Ca4Ir2PdPtN4 in No. 69 | DFT-PBEsol | ΔEf -0.70 eV/atom
Cs2PbGeSb2 in No. 8 | DFT-PBEsol | ΔEf -0.27 eV/atom
Ta3Zn2N in P4132 | DFT-r2SCAN | ΔEf -0.61 eV/atom
TiGa2F8 in C2/m | DFT-PBEsol | ΔEf -2.80 eV/atom
Pb3CdS2Te2 in No. 6 | vdW-DF2 | ΔEf -0.53 eV/atom
TlAsP2Se6 in P21 | DFT-HSE06 | ΔEf -0.20 eV/atom
TaV2Ni6Zn3 in No. 65 | PET-OMat-S (machine-learned potential) | ΔEf -0.24 eV/atom
Y3Sb2Se in P-3m1 | PET-OMAD-S (machine-learned potential) | ΔEf -1.44 eV/atom
YZn2Sn2 in No. 63 | DFT-r2SCAN (remark: doubtful: it includes the strain energy of another functional's geometry) | ΔEf -0.38 eV/atom
Ag3PTe2S2 in No. 7 | PET-OMat-S (machine-learned potential) | ΔEf -0.09 eV/atom
Hf12TeS3 in No. 1 | SevenNet-l3i5 (machine-learned potential) | ΔEf -0.66 eV/atom
Li2SeI6 in No. 148 | MS0 (remark: doubtful: it includes the strain energy of another functional's geometry) | ΔEf -0.66 eV/atom